Computed values

[hybrid DFT (HSE06)] wurtzite AlN (space group P63mc), B on Al's site next to Be on Al's site, charge 0, spin 1/2, about C1 symmetry, nucleus: N with 1 B at 1.60 Å and 2 Al at 1.95 to 1.96 Å, with the most spin: isotropic part of the nitrogen-14 hyperfine tensor = 27.5 MHz, nitrogen-14 anisotropic hyperfine parameter (A∥ − a)/2 = 37.1 MHz, ¹⁴N NQCC = 4.95 MHz, quadrupole asymmetry parameter = 0.44, N↑ − N↓ in the atom's Voronoi cell = 0.795 electrons, s-orbital spin population in the atom's PAW sphere = 0.020 electrons
[hybrid DFT (HSE06)] h-BN, pair made of C at the B position and Mg at the B position, at the measured lattice, charge -1, spin 1/2, about C1 symmetry, nucleus: N with 1 C at 1.43 Å and 2 B at 1.44 to 1.51 Å, 1.43 Å from the atom with the most spin (remark: this charge is never the stable one): isotropic part of the nitrogen-14 hyperfine tensor = -5.79 MHz, nitrogen-14 anisotropic hyperfine parameter (A∥ − a)/2 = 0.38 MHz, ¹⁴N NQCC = 2.33 MHz, quadrupole asymmetry parameter = 0.20, N↑ − N↓ in the atom's Voronoi cell = 0.012 electrons, s-orbital spin population in the atom's PAW sphere = -0.002 electrons
[PBEsol on HSE06 geometries] β-Si3N4 (space group P63/m), C on Si's site next to Ti on Si's site, charge +1, spin 1/2, about C1 symmetry, nucleus: N with 2 Si at 1.72 Å and 1 Ti at 1.88 Å, 2.77 Å from the atom with the most spin: isotropic part of the nitrogen-14 hyperfine tensor = 5.66 MHz, nitrogen-14 anisotropic hyperfine parameter (A∥ − a)/2 = 5.35 MHz, ¹⁴N NQCC = 0.68 MHz, N↑ − N↓ in the atom's Voronoi cell = 0.103 electrons
[DD-PBE0 on HSE06 geometries] hexagonal GaN, Pt at the Ga position, charge -1, spin 1, about C3v symmetry, nucleus: N with 3 Ga at 1.90 to 1.91 Å and 1 Pt at 2.18 Å, 2.18 Å from the atom with the most spin, mean of 3 alike: isotropic part of the nitrogen-14 hyperfine tensor = 15.5 MHz, nitrogen-14 anisotropic hyperfine parameter (A∥ − a)/2 = 4.23 MHz, ¹⁴N NQCC = 0.61 MHz, N↑ − N↓ in the atom's Voronoi cell = 0.188 electrons
[r2SCAN on HSE06 geometries] Si2N2O (space group Cmc21), pair made of B at the Si position and P at the Si position, charge -1, spin 1/2, about C1 symmetry, nucleus: N with 1 P at 1.73 Å and 2 Si at 1.73 to 1.74 Å, 1.73 Å from the atom with the most spin (remark: this charge is never the stable one; in a test radical the isotropic part was over 25% off the all-electron value): isotropic part of the nitrogen-14 hyperfine tensor = 48.8 MHz, nitrogen-14 anisotropic hyperfine parameter (A∥ − a)/2 = 2.74 MHz
[PBEsol on HSE06 geometries] o-HfO2 (space group Pca21), pair made of N at the O position and Zr at the Hf position, charge 0, spin 1/2, on the O site with 3 Hf at a mean 2.10 Å, about C1 symmetry, nucleus: N with 2 Hf at 2.10 to 2.18 Å and 1 Zr at 2.19 Å, part of the defect and with the most spin (remark: the electron may be partly the host's own): isotropic part of the nitrogen-14 hyperfine tensor = 15.0 MHz, nitrogen-14 anisotropic hyperfine parameter (A∥ − a)/2 = 33.2 MHz, ¹⁴N NQCC = 5.63 MHz, N↑ − N↓ in the atom's Voronoi cell = 0.757 electrons